Computed values

diamond cubic Si [Fd-3m], Bi on Si's site next to a vacancy of Si, charge 0, spin 1/2, about Cs symmetry by DD-PBE0 on HSE06 geometries (remark: the ground state is unsure; may be spin-contaminated) => total net spin on bismuth atoms 0.01 electrons, total net spin on silicon atoms 0.99 electrons